Computed values

At the r2SCAN meta-GGA level, Cu1 Sb2 Y1 (P4/nmm) (cell and coordinates from the r²SCAN meta-GGA) shows a ballistic conductance per area (across the (001) plane) of 0.182 ×10¹⁵ S/m², a ballistic conductance per area (across the (100) plane) of 0.495 ×10¹⁵ S/m², a ballistic conductance per area (across the (110) plane) of 0.438 ×10¹⁵ S/m², a ballistic conductance per area (across the (101) plane) of 0.462 ×10¹⁵ S/m² and a ballistic conductance per area (across the (111) plane) of 0.423 ×10¹⁵ S/m².

According to RPBE + dilute-defect thermodynamics, the Si$_{\mathrm{Rh}}$ defect in Rh2 Si1 (Pnma) (Rh 4c site with nearest-neighbor Si at 2.47 Å) (remark: not checked against measurements) has an effective formation energy at low temperature (stoichiometric crystal) of 2.56 eV.